DFT results

- bare (010) face of beta-Ga2O3, C atom (in C2H5Zn; bonded to 2 H, C and Zn) of reacted ZnEt2 (split into C2H5Zn (on Ga and O) and C2H5 (on Ga)), 0.73 nm⁻² coverage: r²SCAN on r²SCAN+rVV10 geometries (remark: the surface is metastable, as it has a lower form; other products may be lower) Bader charge of C (ground state) -0.44 e, Bader charge of C (with the core hole, counting its charge) -1.21 e, adsorbate's gain of Bader electrons with the core hole (which overstates the charge transfer) 0.32
- bare (110)-oriented tungsten surface, C atom (bonded to 2 H and 2 C; one of 2 alike) of intact adsorbed BuOH, 0.88 nm⁻² coverage: r²SCAN ΔSCF on r²SCAN+rVV10 geometries (remark: not checked against measurements) core-level C 1s binding-energy shift (relative to C bonded to 2 H and 2 C in gaseous BuOH, a mean over 2 such atoms, after adding the adsorbate-free surface's work function) -0.47 eV, initial-state part of the C 1s shift (relative to C bonded to 2 H and 2 C in gaseous BuOH, a mean over 2 such atoms, after adding the adsorbate-free surface's work function) 1.54 eV, final-state (screening) part of the C 1s shift (relative to C bonded to 2 H and 2 C in gaseous BuOH, a mean over 2 such atoms, after adding the adsorbate-free surface's work function) -2.01 eV
- ZrO2(-111) (monoclinic phase, bare surface), etch step *OH + *OH → *O + H2O(g) (H2O forming from OH and a neighbouring OH; once the site has reacted with 2 HF), surface unit cell of 1.33 nm²: r²SCAN+rVV10 (remark: not checked against measurements; the initial surface may have a lower form) reaction energy (to the separated products) 2.86 eV, reaction energy (to the adsorbed products, before desorption) 1.02 eV
- Ge dangling bond back-bonded to three O atoms near the GeO2/Ge(001) interface, 3.7 Å into the amorphous GeO2 from interface 2, total charge 0, reaction: Ge-H + NH3 → Ge-NH2 + H2: HISS (remark: one path at one site in one model; the bonds that change differ from those named; the products have a lower arrangement; not checked against measurements) energy of the final state relative to the neutral passivated site alone and NH3 in the gas 0.58 eV
- hydroxylated anatase TiO2(001), with 4.7 terminal OH per nm², surface O atom (bonded to Ti, and to Ti of the adsorbate; 0.4 Å above the adsorbate-free surface's top heavy atom) beside the adsorbed product of the step O-H* + TiCl4 → O-TiCl3* + HCl, coverage 0.78 per nm²: r²SCAN ΔSCF on r²SCAN+rVV10 geometries (remark: its lab check passed, but had no case like this; the real surface's full reconstruction is left out; the product may have lower forms) core-level O 1s binding energy (from the vacuum level of the adsorbate-free surface, calibrated to one measured line) 535.65 eV, core-level O 1s binding-energy shift (relative to the substrate's own line) -0.01 eV, initial-state part of the O 1s shift (relative to the substrate's own line) -0.17 eV, final-state (screening) part of the O 1s shift (relative to the substrate's own line) 0.16 eV
- hexagonal WC in P-6m2, substrate-free layer, 1.28 nm thick, parallel to the (0001) plane, ordered array of 6.8 nitrogen adatoms per nm² on the upper face of 9 atomic layers ending in tungsten on both sides: r²SCAN (remark: not checked against measurements) adsorption energy per N atom (against ½ N2, negative if bound, without zero-point energy) -1.86 eV
- cubic NbC in Fm-3m, vacancy-mediated silicon diffusion, substitutional on the C site, paired with V_C: r²SCAN (remark: this method missed its lab check) activation energy of diffusion at a fixed vacancy concentration 2.39 eV
- W diffusion along the (11-23)[1-100] symmetric tilt grain boundary in hcp Ru: GGA-PBEsol (remark: the same calculation in r2SCAN missed its lab check; may depend on the cell's width) activation energy in the easiest direction minus the bulk's -2.61 eV, activation energy in the easiest direction minus the bulk's, plus the segregation energy -2.98 eV